First-principles data

(10-1) BrNdS surface in P2_1/c, #14, Br-terminated, with Nd beneath / r2SCAN+rVV10 (remark: 4f levels left out) / mean of the two principal surface stresses (tension positive): 0.4 N/m
(010) Bi2FeO8Sb surface in Cmmm, #65, terminated by 2 O, with Bi2FeSbO4 beneath / r2SCAN / mean of the two principal surface stresses (tension positive): 1.0 N/m
Ba7Al(BO3)6 in R-3, (11-20) surface, ending in half a plane of O over Ba / r2SCAN / mean of the two principal surface stresses (tension positive): 0.0 N/m
PrSn2 in Cmmm, (001) surface, ending in half a plane of Pr2Sn over 3 Sn / r2SCAN / mean of the two principal surface stresses (tension positive): 0.7 N/m
YMoB4 in Pbam, (010) surface, ending in B over B and Y / r2SCAN / mean of the two principal surface stresses (tension positive): -0.4 N/m
TaFeP (tantalum iron phosphide) in Pnma, #62, (001) surface, Fe-terminated, with P beneath / r2SCAN / mean of the two principal surface stresses (tension positive): 2.8 N/m
CeCu2Zn3 in P6/mmm, (10-11) surface, ending in half a plane of Zn over Cu / r2SCAN / mean of the two principal surface stresses (tension positive): 0.4 N/m
BaTeO3 in P21/m, (001) surface, ending in O over Te / r2SCAN / mean of the two principal surface stresses (tension positive): 0.8 N/m
YCoSn intermetallic in Pnma, #62, (001) surface, Y-terminated, with Sn beneath / r2SCAN / mean of the two principal surface stresses (tension positive): 0.8 N/m
ErSi2 in P6/mmm, (0001) surface, ending in half a plane of Si over Er / r2SCAN / mean of the two principal surface stresses (tension positive): 1.8 N/m
(110) L21 Fe2GaTi surface, Fe2GaTi-terminated, with Fe2GaTi beneath / r2SCAN / mean of the two principal surface stresses (tension positive): 1.4 N/m
La2TiVO6 (lanthanum titanium vanadium oxide) in P2_1/c, #14, (10-1) surface, O-terminated, with O and O beneath / r2SCAN+U / mean of the two principal surface stresses (tension positive): 1.3 N/m
TbPt4In intermetallic in F-43m, #216, (100) surface, terminated by half a plane of Tb, with 2 Pt beneath / r2SCAN / mean of the two principal surface stresses (tension positive): 2.1 N/m
CaLa2MoO6 (calcium lanthanum molybdenum oxide) in P2_1/c, #14, (010) surface, O-terminated, with O and LaO beneath / r2SCAN+U / mean of the two principal surface stresses (tension positive): 0.4 N/m
(100) CCr2LaSi2 surface in P4/mmm, #123, terminated by half a plane of CrSi2, with LaCrC beneath / r2SCAN / mean of the two principal surface stresses (tension positive): 0.7 N/m
Li3PrBi2 intermetallic in P-3m1, #164, (01-11) surface, terminated by half a plane of Li, with Li and Bi beneath / r2SCAN / mean of the two principal surface stresses (tension positive): 0.4 N/m
Ba5Ru2O10 (barium ruthenium oxide) in P6_3/mmc, #194, (0001) surface, terminated by half a plane of O, with Ba beneath / r2SCAN / mean of the two principal surface stresses (tension positive): 1.4 N/m
ScAsO4 in Cmcm, (011) surface, ending in 4 O over As / r2SCAN / mean of the two principal surface stresses (tension positive): 0.5 N/m
Ca2MnNbO6 (calcium manganese niobium oxide) in P2_1/c, #14, (010) surface, terminated by 2 O, with Ca beneath / r2SCAN / mean of the two principal surface stresses (tension positive): 0.1 N/m
Na2CdCl4 (sodium cadmium chloride) in Pbam, #55, (111) surface, Cl-terminated, with Cl and Na beneath / r2SCAN / mean of the two principal surface stresses (tension positive): 0.2 N/m
AgTi3S6 (silver titanium sulfide) in P-31c, #163, (2-1-14) surface, terminated by 3 S, with AgTi3 beneath / r2SCAN / mean of the two principal surface stresses (tension positive): 0.5 N/m
Sc2Mo3Ge4 (scandium molybdenum germanide) in Pnma, #62, (001) surface, terminated by 2 Sc, with Mo2Ge beneath / r2SCAN / mean of the two principal surface stresses (tension positive): 1.8 N/m
RbMgCl3 (rubidium magnesium chloride) in P6_3/mmc, #194, (10-12) surface, terminated by half a plane of Cl, with Mg beneath / r2SCAN+rVV10 / mean of the two principal surface stresses (tension positive): 0.2 N/m
TiW in P21/m, (001) surface, ending in Ti3W over 4 W / r2SCAN / mean of the two principal surface stresses (tension positive): 1.1 N/m